First-principles data

Calculations on PtSbSi (001) [Pbca] with r2SCAN meta-GGA yield a surface energy of 0.99 J/m².

Calculations on As36Co10Cs2Fe2Na [P-3] with r2SCAN meta-GGA yield a shear modulus of 96 GPa and a Young's modulus of 226 GPa.

With r2SCAN+rVV10, we obtain for AlGaSe2Si2 [R-3m] an energy of formation of -0.51 eV per atom.

Calculations on La2Ni2ScTh [Pmm2] with r2SCAN meta-GGA yield a volume of 26.6 Å³ per atom.

Calculations on wurtzite-derived N2TiZn (110) with r2SCAN meta-GGA yield a surface energy of 1.67 J/m².

With r2SCAN meta-GGA, we obtain for Fe6Ga (10-17) [R-3m] a work function of 4.74 eV.

With HSE06 hybrid DFT, we obtain for BiKO2 [C2/c] a calculated least direct gap of 2.87 eV, a calculated band gap with spin-orbit coupling of 2.83 eV, a density of 5.90 g/cm³ and an energy above competing phases of -37 meV/atom.

With r2SCAN+U, we obtain for beta-MnO2 [P42/mnm] a shear modulus of 118 GPa and a Young's modulus of 306 GPa.

Calculations on LaY7O12 [C2/c] with r2SCAN meta-GGA yield a net moment of 0.00 μB per atom.

With r2SCAN meta-GGA, we obtain for Hf4N5Ta [I4/m] a net moment of 0.00 μB per atom.

With r2SCAN+rVV10, we obtain for BaSe2Zn [Pnma] a volume of 27.8 Å³ per atom.

Calculations on neutral V_Ca in AgAs4Ca2Cd2Mg [C2/m] with r2SCAN meta-GGA yield a change of the net moment by a vacancy of 0.00 μB.

Calculations on As2FeMn [C2/m] with r2SCAN meta-GGA yield an energy of formation of -0.23 eV per atom.

Calculations on Ge16Hf15Y [Cm] with r2SCAN meta-GGA yield a shear modulus of 69 GPa and a Young's modulus of 176 GPa.

With r2SCAN meta-GGA, we obtain for N2SmU [R-3m] a density of 11.23 g/cm³, an energy above competing phases of 25 meV/atom and a states at Fermi level of 0.41 per eV per atom.

Calculations on neutral V_Si in AlC2Si [P-3m1] with r2SCAN with the RPA's correction yield an energy of a vacancy of Si with the RPA's correction of 4.48 eV.

With RPBE, we obtain for Cu2RhSe4Si (101) [I-42m] an adsorption energy of H by RPBE of -0.22 eV.

With r2SCAN+rVV10, we obtain for As4BrC12F31N12 (1-10) [P1] a surface energy of 0.15 J/m².

With r2SCAN meta-GGA, we obtain for LuScTi4Ni8Pd10 [P4mm] a net moment of 0.00 μB per atom.

Calculations on the (100) surface of LiReO3 [Im-3] (slab: large) with RPBE yield an adsorption energy of H by RPBE of -1.02 eV, an adsorption energy of Cl by RPBE of -1.66 eV and an adsorption energy of H less that of Cl by RPBE of 0.65 eV.

Calculations on Ho8Ir7Si [Pm-3m] with r2SCAN meta-GGA yield a bulk modulus of 136 GPa.

Calculations on Zn2Ga4Se5S3 [Cm] with r2SCAN meta-GGA yield a calculated least direct gap of 1.79 eV.

Calculations on CsCuSe3TeY2 [Cmcm] with r2SCAN+rVV10 yield a density of 5.42 g/cm³, an energy above competing phases of 8 meV/atom and a cohesive energy of 4.71 eV/atom.

Calculations on AlCoLa [C2/m] with r2SCAN meta-GGA yield a shear modulus of 32 GPa and a Young's modulus of 82 GPa.